- CoAuO$_2$ (R$\bar{3}$m): r2SCAN+U shifted to the HSE06 gap calculated absorption threshold measured from the band-gap energy 0.98 eV, energy at which direct absorption first reaches 10 per micrometre 2.36 eV, α$_{dir}$(589 nm) 0.00 per μm, ideal solar conversion efficiency of a 0.5 micron thick PV cell without phonon-assisted absorption 7.8 %
- Nb$_4$VMo (P$\bar{3}$m1): r2SCAN N(E$_F$) 1.06 per eV per atom
- La4AuTeSe2 (P2/m): HSE06 calculated energy band gap 0.00 eV
- Sc2C (P-31m): r2SCAN plasma frequency 1.93 eV, Fermi velocity v$_F$ (rms) 1.99 ×10⁵ m/s, bulk resistivity × electron mean free path 28.5 ×10⁻¹⁶ Ω m², min. plasma freq. 1.78 eV, max. plasma freq. 2.19 eV, ρλ product along the best axis 24.8 ×10⁻¹⁶ Ω m²